Computed values

compound, symmetry, functional, remark, maximum zone-center phonon frequency (no LO-TO splitting) [1/cm]
trigonal CoAuAgIn2, P3m1, r2SCAN, without LO-TO splitting, 196